Computed values

hydroxylated (111)-oriented slab of bixbyite In2O3 with 3.4 bridged OH groups per nm², C atom (in C4H12NSi; bonded to 3 H and C; one of 2 alike) of the adsorbed product of the step O-H* + SiH2(NEt2)2 → O-SiH2(NEt2)* + HNEt2, surface concentration Γ = 0.56 nm⁻²
functional: r2SCAN ΔSCF on r2SCAN+rVV10 geometries
remark: not checked against measurements; the product may have lower forms
C 1s chemical shift with respect to C bonded to 3 H and C in BDEAS vapor: -1.13 eV
initial-state part of the C 1s shift (relative to C bonded to 3 H and C in gaseous SiH2(NEt2)2): -0.18 eV
final-state (screening) part of the C 1s shift (relative to C bonded to 3 H and C in gaseous SiH2(NEt2)2): -0.95 eV

bare W(110), C atom (in C5H5; bonded to H and 2 C, and to 2 W of the surface) of the adsorbed product of the step CoCp2 → Co(C5H5)* + C5H5*, coverage 0.88 per nm²
functional: RPBE ΔSCF on r2SCAN+rVV10 geometries
remark: not checked against measurements; the product may have lower forms
E_B(C 1s) + Φ(adsorbate-free surface) − E_B(C 1s of C bonded to 4 H in gas-phase CH4): -1.86 eV

Si(100)-(2×1), with one H on each dimer atom, C atom (in a molecule with no bond to the surface; bonded to 3 H and N; one of 10 alike) of intact adsorbed Ta(NMe2)5, coverage 0.85 per nm²
functional: PBEsol ΔSCF on r2SCAN+rVV10 geometries
remark: not checked against measurements
core-level C 1s binding-energy shift relative to C bonded to 3 H and N in gaseous Ta(NMe2)5: -0.96 eV

bare NiAl(110), C atom (bonded to 3 H and N; one of 8 alike) of intact adsorbed Hf(NMe2)4, coverage 1.08 per nm²
functional: RPBE ΔSCF on r2SCAN+rVV10 geometries
remark: not checked against measurements
core-level C 1s binding-energy shift (relative to C bonded to 3 H and N in gaseous Hf(NMe2)4, a mean over 8 such atoms, after adding the adsorbate-free surface's work function): -0.88 eV

bare Ge(100), with buckled dimers (p(2×2)), C atom (bonded to H and 2 C, and to Ge of the surface; one of 2 alike) of intact adsorbed benzene, coverage 0.78 per nm²
functional: HSE06 ΔSCF on r2SCAN+rVV10 geometries
remark: not checked against measurements
core-level C 1s binding-energy shift (relative to C bonded to H and 2 C in gaseous C6H6): -1.35 eV

pristine ruthenium (0001) substrate, C atom (bonded to 2 H, N and C; C-N 1.47 Å, C-C 1.53 Å; one of 3 alike) of intact adsorbed Zr(NEtMe)4, surface concentration Γ = 0.63 nm⁻²
functional: RPBE ΔSCF on r2SCAN+rVV10 geometries
remark: not checked against measurements
core-level C 1s binding-energy shift (relative to C bonded to 2 H, N and C in gaseous Zr(NEtMe)4, after adding the adsorbate-free surface's work function): -0.48 eV

hydroxylated α-Al2O3(0001), with 15.3 bridging OH per nm², C atom (in a molecule with no bond to the surface; bonded to 3 H and C) of intact adsorbed Pt(MeCp)Me3, coverage 0.73 per nm²
functional: HSE06 ΔSCF on r2SCAN+rVV10 geometries
remark: not checked against measurements
core-level C 1s binding-energy shift (relative to C bonded to 3 H and C in gaseous Pt(MeCp)Me3): -1.00 eV

hydroxylated β-Ga2O3(010) (5.8 terminal OH/nm², 5.8 bridging OH/nm²), C atom (in C2H5O; bonded to 2 H, O and C) of the adsorbed product of the step OH* + EtOH → OEt* + H2O, surface concentration Γ = 0.73 nm⁻²
functional: r2SCAN ΔSCF on r2SCAN+rVV10 geometries
remark: not checked against measurements; the product may have lower forms
core-level C 1s binding-energy shift relative to C bonded to 2 H, O and C in gaseous EtOH: -1.42 eV
initial-state part of the C 1s shift (relative to C bonded to 2 H, O and C in gaseous EtOH): 0.00 eV
final-state (screening) part of the C 1s shift (relative to C bonded to 2 H, O and C in gaseous EtOH): -1.42 eV

TiN(111), with a full layer of O in the places of the next N, and H on one O in three, C atom (in C11H24HfN3, which has no bond to the surface; bonded to H, 2 C and Hf; one of 5 alike) of reacted HfCp(NMe2)3 (turned into C11H24HfN3 (with H from the slab, with no bond to the surface)), coverage 0.62 per nm²
functional: PBEsol ΔSCF on r2SCAN+rVV10 geometries
remark: not checked against measurements; an idealized termination; other products may be lower; the hole is probably overscreened in this small cell; a charge-transfer final state, so the main line may lie higher
core-level C 1s binding-energy shift (relative to C bonded to H, 2 C and Hf in gaseous HfCp(NMe2)3, after adding the adsorbate-free surface's work function): -0.57 eV

bare Mo(110), C atom (bonded to H and 2 C, and to 2 Mo of the surface) of intact adsorbed NiCp2, coverage 0.89 per nm²
functional: RPBE ΔSCF on r2SCAN+rVV10 geometries
remark: not checked against measurements; partly dissociated, with a bond stretched by over 18%; at best metastable, as a reacted form is lower
E_B(C 1s) + Φ(adsorbate-free surface) − E_B(C 1s of C bonded to 4 H in gas-phase CH4): -2.25 eV

hydroxylated α-cristobalite SiO2(101) (single silanols, 4.9 OH/nm²), C atom (in C6H18N3Zr; bonded to 3 H and N; one of 2 alike) of the adsorbed product of the step O-Zr(NEtMe)3* + NH3 → O-Zr(NH2)(NEtMe)2* + HNEtMe (earlier: Zr(NEtMe)4 binds at O-H and loses NEtMe as HNEtMe), surface concentration Γ = 0.61 nm⁻²
functional: PBEsol ΔSCF on r2SCAN+rVV10 geometries
remark: not checked against measurements; the product may have lower forms
ΔE_B(C 1s) referenced to the mean of 4 C atoms bonded to 3 H and N in gas-phase TEMAZ: 0.03 eV

wurtzite (B4) ZnO with a bare (10-10) surface, C atom (in C5HF6O2; bonded to 3 F and C; one of 2 alike) of reacted hexafluoroacetylacetone (enol) (split into C5HF6O2 (on Zn) and H (on O)), surface concentration Γ = 0.75 nm⁻²
functional: HSE06 ΔSCF on r2SCAN+rVV10 geometries
remark: not checked against measurements; other products may be lower
core-level C 1s binding-energy shift relative to C bonded to 3 F and C in gaseous Hhfac, a mean over 2 such atoms: -1.44 eV

pristine cobalt (0001) substrate, C atom (in C6H6N; bonded to H and 2 C, and to Co of the surface; one of 2 alike) of the adsorbed product of the step aniline → NHPh* + H* (aniline dissociates at a bond to H), surface concentration Γ = 1.19 nm⁻²
functional: r2SCAN ΔSCF on r2SCAN+rVV10 geometries
remark: not checked against measurements; the product may have lower forms
core-level C 1s binding-energy shift (relative to C bonded to H and 2 C in gaseous aniline, C-C 1.39 to 1.40 Å, after adding the adsorbate-free surface's work function): -0.54 eV
initial-state part of the C 1s shift (relative to C bonded to H and 2 C in gaseous aniline, C-C 1.39 to 1.40 Å, after adding the adsorbate-free surface's work function): 2.29 eV
final-state (screening) part of the C 1s shift (relative to C bonded to H and 2 C in gaseous aniline, C-C 1.39 to 1.40 Å, after adding the adsorbate-free surface's work function): -2.83 eV

hydroxylated monoclinic HfO2(001), with 7.6 bridging OH per nm², C atom (bonded to 3 H and O) of intact adsorbed MeOH, coverage 0.95 per nm²
functional: PBEsol ΔSCF on r2SCAN+rVV10 geometries
remark: not checked against measurements
C 1s binding energy shift relative to C bonded to 3 H and O in gas-phase methanol: -0.46 eV

clean InP(110), C atom (bonded to 3 H and Si; one of 3 alike) of intact adsorbed SiMe3(NMe2), surface concentration Γ = 0.68 nm⁻²
functional: PBEsol ΔSCF on r2SCAN+rVV10 geometries
remark: not checked against measurements
shift in carbon 1s binding energy from its value for C bonded to 3 H and one Si in N,N-dimethyltrimethylsilylamine vapour: -0.25 eV

a-Ta2O5 (4.7 OH/nm²), C atom (in C9H17N2Zr; bonded to 3 H and N; one of 4 alike) of the adsorbed product of the step O-H* + ZrCp(NMe2)3 → O-Zr(C5H5)(NMe2)2* + HNMe2, surface concentration Γ = 0.79 nm⁻²
functional: HSE06 ΔSCF on r2SCAN+rVV10 geometries
remark: not checked against measurements; one small patch, and a learned potential made the glass; the surface is metastable, as it has a lower form; the product may have lower forms
C 1s binding energy shift with respect to C bound to 3 H and one N in gas-phase CpZr(NMe2)3: -0.18 eV

β-Si3N4(0001) with 6.0 NH2 and 6.0 NH per nm², C atom (in a molecule with no bond to the surface; bonded to H, C and 2 Co) of intact adsorbed dicobalt hexacarbonyl tert-butylacetylene, coverage 0.67 per nm²
functional: HSE06 ΔSCF on r2SCAN+rVV10 geometries
remark: not checked against measurements; less sure, as electrons probably drifted into a level that the hole pulls down
core-level C 1s binding-energy shift (relative to C bonded to H, C and 2 Co in gaseous CCTBA): -1.10 eV

clean (0001) surface of hexagonal La2O3, C atom (bonded to 3 H and N; one of 2 alike) of intact adsorbed SiMe3(NMe2), surface concentration Γ = 0.83 nm⁻²
functional: PBEsol ΔSCF on r2SCAN+rVV10 geometries
remark: not checked against measurements; a little less sure, as it converged slowly
shift in carbon 1s binding energy from its value for C bonded to 3 H and one N in N,N-dimethyltrimethylsilylamine vapour: -0.77 eV

bare Cu2O(111), C atom (in C3H9Si; bonded to 3 H and Si; one of 2 alike) of reacted SiMe3Cl (split into C3H9Si (on Cu and O) and Cl (on Cu)), coverage 0.81 per nm²
functional: r2SCAN ΔSCF on r2SCAN+rVV10 geometries
remark: not checked against measurements; another termination may be more stable; the surface is metastable, as it has a lower form; includes a rearrangement of the slab; other products may be lower
core-level shift (CLS) of C 1s relative to the C atom with 3 H and one Si as nearest neighbors in the free Me3SiCl molecule: -0.98 eV
initial-state effect on the C 1s CLBE shift, referenced to C bonded to 3 H and Si in SiMe3Cl vapor: 0.51 eV
ΔE_FS(C 1s) relative to C bonded to 3 H and Si in gaseous SiMe3Cl: -1.49 eV

bare C54-TiSi2(001), C atom (bonded to 3 H and N; one of 8 alike) of intact adsorbed Ta(NMe2)5, coverage 0.64 per nm²
functional: RPBE ΔSCF on r2SCAN+rVV10 geometries
remark: not checked against measurements; the thin slab distorts; the surface is metastable, as it has a lower form; at best metastable, as a reacted form is lower; the hole is probably overscreened in this small cell
C 1s binding energy plus the adsorbate-free surface's work function, minus the 1s binding energy of C bonded to 3 H and N in gas-phase Ta(NMe2)5: -1.16 eV

bare MgO(100), C atom (bonded to H, O and 2 C; one of 4 alike) of intact adsorbed Ti(OiPr)4, coverage 0.57 per nm²
functional: r2SCAN ΔSCF on r2SCAN+rVV10 geometries
remark: not checked against measurements
core-level C 1s binding-energy shift (relative to C bonded to H, O and 2 C in gaseous Ti(OiPr)4): -0.96 eV
initial-state part of the C 1s shift (relative to C bonded to H, O and 2 C in gaseous Ti(OiPr)4): -0.10 eV
final-state (screening) part of the C 1s shift (relative to C bonded to H, O and 2 C in gaseous Ti(OiPr)4): -0.86 eV

hydroxylated rutile-phase SnO2(110) with 4.7 on-top OH and 4.7 bridging OH per square nanometre, C atom (in C4H10Ga; bonded to 3 H and C; one of 2 alike) of the adsorbed product of the step O-H* + GaEt3 → O-GaEt2* + C2H6, surface concentration Γ = 0.78 nm⁻²
functional: PBEsol ΔSCF on r2SCAN+rVV10 geometries
remark: not checked against measurements; the product may have lower forms
C 1s core-level shift (CLS) referenced to the C atom with 3 H and one C as neighbors in an isolated GaEt3 molecule: -0.91 eV

partially F-terminated AlN(0001) (three F to every four top Al atoms), C atom (in C2H6In; bonded to 3 H and In) of reacted InMe3 (split into C2H6In (on Al and F) and CH3 (on Al)), surface concentration Γ = 1.00 nm⁻²
functional: r2SCAN ΔSCF on r2SCAN+rVV10 geometries
remark: not checked against measurements; the slab has an unscreened polarization field; other products may be lower
chemical shift ΔE_b of the C 1s core level relative to C with 3 H and one In as bonded neighbours in an isolated In(CH3)3 molecule: 0.76 eV
initial-state part of the C 1s shift relative to C bonded to 3 H and In in gaseous InMe3: 1.66 eV
ΔE_FS(C 1s) relative to C bonded to 3 H and In in gaseous InMe3: -0.90 eV

clean RuAl(110), C atom (bonded to H, 2 C and Mg; one of 2 alike) of intact adsorbed MgCp2, surface concentration Γ = 1.00 nm⁻²
functional: RPBE ΔSCF on r2SCAN+rVV10 geometries
remark: not checked against measurements; partly dissociated, with a bond stretched by over 18%; at best metastable, as a reacted form is lower
core-level C 1s binding-energy shift (relative to C bonded to H, 2 C and Mg in gaseous MgCp2, after adding the adsorbate-free surface's work function): -1.17 eV

clean CoSi2(111) surface with Si–Co–Si trilayer termination, C atom (bonded to H and 2 C; one of 3 alike) of intact adsorbed pyridine, surface concentration Γ = 0.91 nm⁻²
functional: PBEsol ΔSCF on r2SCAN+rVV10 geometries
remark: not checked against measurements
core-level C 1s binding-energy shift (relative to C bonded to H and 2 C in gaseous pyridine, a mean over 3 such atoms, after adding the adsorbate-free surface's work function): -0.70 eV

clean GaAs(110), C atom (bonded to 3 H and Si; one of 2 alike) of intact adsorbed SiMe2(NMe2)2, surface concentration Γ = 0.74 nm⁻²
functional: r2SCAN ΔSCF on r2SCAN+rVV10 geometries
remark: not checked against measurements
C 1s XPS chemical shift vs. C bonded to 3 H and one Si in gas-phase BDMADMS: 0.00 eV
initial-state contribution to the C 1s core-level shift relative to C bonded to 3 H and Si in gas-phase SiMe2(NMe2)2: 1.30 eV
final-state screening contribution to the C 1s core-level shift vs C bound to 3 H and one Si in gaseous bis(dimethylamino)dimethylsilane: -1.30 eV

pristine aluminum (111) substrate, C atom (in C8H13Pt; bonded to 3 C and Pt) of the adsorbed product of the step Pt(MeCp)Me3 → Pt(MeCp)Me2* + Me*, surface concentration Γ = 0.91 nm⁻²
functional: RPBE ΔSCF on r2SCAN+rVV10 geometries
remark: not checked against measurements; the product may have lower forms; a charge-transfer final state, so the main line may lie higher
core-level C 1s binding-energy shift (relative to C bonded to 3 C and Pt in gaseous Pt(MeCp)Me3, after adding the adsorbate-free surface's work function): -1.51 eV

bare zinc-blende ZnS(110), C atom (bonded to 3 H and C; one of 2 alike) of intact adsorbed acetylacetone (enol), coverage 0.82 per nm²
functional: r2SCAN ΔSCF on r2SCAN+rVV10 geometries
remark: not checked against measurements
carbon 1s core-level shift relative to C bonded to 3 H and C in acetylacetone vapour, averaged over 2 such atoms: 0.11 eV
initial-state part of the C 1s shift (relative to C bonded to 3 H and C in gaseous Hacac, a mean over 2 such atoms): 1.27 eV
final-state (screening) part of the C 1s shift (relative to C bonded to 3 H and C in gaseous Hacac, a mean over 2 such atoms): -1.16 eV

baddeleyite (ZrO2), O-site C complexed with O-site Cl, charge +3, on the O site with 3 Zr at 2.05 to 2.16 Å, atom: C with 2 O at 1.44 to 1.53 Å and 5 Zr at 2.44 to 2.83 Å, part of the defect
functional: HSE06 ΔSCF on r2SCAN geometries
remark: such values missed their lab check
C 1s core-level binding energy shift relative to interstitial C in charge state +4: -6.44 eV

GaN(0001) surface with 3/4 of the topmost Ga atoms terminated by NH2 and the remaining 1/4 by NH3, C atom (in C5HF6O2, which has no bond to the surface; bonded to 3 F and C; one of 2 alike) of reacted hexafluoroacetylacetone (enol) (split into C5HF6O2 (with no bond to the surface) and H (on N)), surface concentration Γ = 0.95 nm⁻²
functional: HSE06 ΔSCF on r2SCAN+rVV10 geometries
remark: not checked against measurements; the slab has an unscreened polarization field; other products may be lower
core-level C 1s binding-energy shift relative to C bonded to 3 F and C in gaseous Hhfac, a mean over 2 such atoms: -2.89 eV

clean anatase TiO2(101) surface, C atom (bonded to H and 2 C; one of 2 alike) of intact adsorbed thiophene, surface concentration Γ = 0.86 nm⁻²
functional: r2SCAN ΔSCF on r2SCAN+rVV10 geometries
remark: not checked against measurements
core-level C 1s binding-energy shift (relative to C bonded to H and 2 C in gaseous thiophene): -0.42 eV
initial-state part of the C 1s shift (relative to C bonded to H and 2 C in gaseous thiophene): 0.76 eV
final-state (screening) part of the C 1s shift (relative to C bonded to H and 2 C in gaseous thiophene): -1.18 eV

adsorbate-free cubic-phase TaN(100) with structural distortion, C atom (bonded to 2 C and 2 Co) of intact adsorbed dicobalt hexacarbonyl tert-butylacetylene, surface concentration Γ = 0.65 nm⁻²
functional: r2SCAN ΔSCF on r2SCAN+rVV10 geometries
remark: not checked against measurements; the thin slab distorts; the surface is metastable, as it has a lower form; a lower magnetic state wasn't used; partly dissociated, with a bond stretched by over 18%; the slab is probably too thin, so it may be 0.4 eV off
core-level C 1s binding-energy shift (relative to C bonded to 2 C and 2 Co in gaseous CCTBA, after adding the adsorbate-free surface's work function): -3.34 eV
initial-state part of the C 1s shift (relative to C bonded to 2 C and 2 Co in gaseous CCTBA, after adding the adsorbate-free surface's work function): -1.33 eV
final-state (screening) part of the C 1s shift (relative to C bonded to 2 C and 2 Co in gaseous CCTBA, after adding the adsorbate-free surface's work function): -2.01 eV